crystal, case, theory, remark, result
an extra S atom in amorphous Ta36Si14N50, "in one cell, at the most stable site, with nearby atoms Si 2.13, Ta 2.48, Ta 2.64, Ta 2.67 Å away, without zero-point energy", RPBE on rescaled r²SCAN geometries, "not checked against measurements; a most stable site has a host atom moved to another place, and a lower one may have been missed; a learned potential made the glass", energy of solution per solute atom at the most favorable site with respect to gas-phase triplet S2 -1.31 eV
an extra B atom in amorphous TaN, "in one cell, at the most stable site, with nearby atoms Ta 2.18, Ta 2.21, Ta 2.21, Ta 2.25, Ta 2.30, Ta 2.37 Å away, without zero-point energy", PBEsol on rescaled r²SCAN geometries, "not checked against measurements; a most stable site has a host atom moved to another place, and a lower one may have been missed; a learned potential made the glass", "minimum solution energy over sites, per atom, relative to α-rhombohedral B -0.63 eV"
additional F atom in a-W2C, "in one cell, at the most stable site, with nearby atoms W 2.21, W 2.25, W 2.39, C 2.50, W 2.62, W 2.79 Å away, without zero-point energy", r²SCAN, "not checked against measurements; a most stable site has a host atom moved to another place, and a lower one may have been missed; a learned potential made the glass", solution energy per atom at the most stable site relative to F2 gas -1.85 eV
additional B atom in a-WSi2, "in one cell, at the most stable site, with nearby atoms Si 1.97, Si 2.04, Si 2.10, W 2.24, W 2.25, W 2.32 Å away, without zero-point energy", RPBE on rescaled r²SCAN geometries, "not checked against measurements; a site's energy may be too low, if the glass itself settled; a learned potential made the glass", "minimum solution energy over sites, per atom, relative to α-rhombohedral B -0.17 eV"
additional B atom in a-TiN, "in one cell, at the most stable site, with nearby atoms N 1.49, Ti 2.14, Ti 2.23, Ti 2.33, Ti 2.38, Ti 2.56, Ti 2.73 Å away, without zero-point energy", RPBE on rescaled r²SCAN geometries, "not checked against measurements; the glass itself settled at a site, which makes this unsure; a most stable site has a host atom moved to another place, and a lower one may have been missed; a learned potential made the glass", "minimum solution energy over sites, per atom, relative to α-rhombohedral B 0.02 eV"
additional He atom in a-WN, "mean over cells, without zero-point energy", RPBE on rescaled r²SCAN geometries, not checked against measurements; a learned potential made the glass, "incorporation energy at the most stable site per atom, relative to He gas 0.96 eV"
additional Cl atom in a-Ru80P20, "mean over cells, without zero-point energy", r²SCAN, "not checked against measurements; a most stable site has a host atom moved to another place, and a lower one may have been missed; a site's energy may be too low, if the glass itself settled; a learned potential made the glass", solution energy per atom at the most stable site relative to Cl2 gas 1.71 eV
additional Cl atom in a-Ti42Si8N50, "in one cell, at the most stable site, with nearby atoms Ti 2.45, Ti 2.50, Ti 2.56, Ti 2.60, N 2.78, Si 2.81 Å away, without zero-point energy", r²SCAN, "not checked against measurements; a most stable site has a host atom moved to another place, and a lower one may have been missed; a learned potential made the glass", solution energy per atom at the most stable site relative to Cl2 gas -2.10 eV